Simulation summary

| Formula | Case | Functional | Remark | Initial-state In 1s core-level binding energy shift relative to the In average in the defect-free film [eV] | In 1s binding energy shift in the initial-state approximation, relative to the same atom without the defect [eV] |
|---|---|---|---|---|---|
| low-density a-InGaZnO$_{4}$ (ρ = 5.53 g/cm³) | In atom (bonded to 5 O; 3.28 Å from the defect) at an O vacancy holding one H (charge -1; as H on metal; the missing O was bonded to 2 In and 1 Zn; nearest metals Zn at 1.7 Å, In at 1.7 Å, In at 2.3 Å, Zn at 3.2 Å and In at 3.3 Å) | DFT (r2SCAN) | not checked against measurements; a learned potential made the glass; metals trap two of the electrons, and in HSE06 such forms are almost never as stable as charge +1; without the cell's charged background, about 0.2 eV higher per unit of positive charge; with the core hole its sign may differ | -0.10 | -0.01 |
| amorphous 3:1:1 indium-gallium-zinc oxide | In atom (bonded to 6 O; 3.38 Å from the defect) at interstitial H (charge -1; as a hydroxyl; nearest metals In at 2.4 Å, In at 2.5 Å, In at 2.9 Å, Ga at 2.9 Å and Ga at 3.3 Å) | DFT (r2SCAN) | not checked against measurements; a learned potential made the glass; metals trap two of the electrons, and in HSE06 such forms are almost never as stable as charge +1; without the cell's charged background, about 0.2 eV higher per unit of positive charge; with the core hole its sign may differ | -0.06 | 0.02 |
| In$_{2}$O$_{3}$ in the amorphous phase | In atom (bonded to 5 O; 3.52 Å from the defect) at an O vacancy (charge +2; the missing O was bonded to 4 In; nearest metals In at 2.1 Å, In at 2.2 Å, In at 2.3 Å, In at 2.7 Å and In at 3.5 Å) | DFT (r2SCAN) | not checked against measurements; a learned potential made the glass; the structure isn't a minimum in HSE06; includes a lasting rearrangement of the glass; without the cell's charged background, about 0.2 eV higher per unit of positive charge; with the core hole its sign may differ | 0.48 | 0.33 |
| amorphous 2:1:1 indium-gallium-zinc oxide | In atom (bonded to 5 O; 3.73 Å from the defect) at interstitial H (charge -1; as a hydroxyl; nearest metals Zn at 2.5 Å, Zn at 2.6 Å, Ga at 2.7 Å, In at 2.8 Å and Ga at 3.0 Å) | DFT (r2SCAN) | not checked against measurements; a learned potential made the glass; the structure isn't a minimum in HSE06; metals trap two of the electrons, and in HSE06 such forms are almost never as stable as charge +1; includes a lasting rearrangement of the glass; without the cell's charged background, about 0.2 eV higher per unit of positive charge; with the core hole its sign may differ | -0.01 | 0.20 |
| amorphous In-Ga-Zn oxide (In:Ga:Zn = 3:1:2) | In atom (bonded to 6 O; 3.66 Å from the defect) at an O vacancy holding one H (charge +1; as H on metal; the missing O was bonded to 1 In, 1 Ga and 2 Zn; nearest metals Zn at 2.0 Å, Zn at 2.0 Å, In at 2.5 Å, Ga at 2.9 Å and Ga at 3.2 Å) | DFT (r2SCAN) | not checked against measurements; a learned potential made the glass; without the cell's charged background, about 0.2 eV higher per unit of positive charge; with the core hole its sign may differ | 0.05 | 0.04 |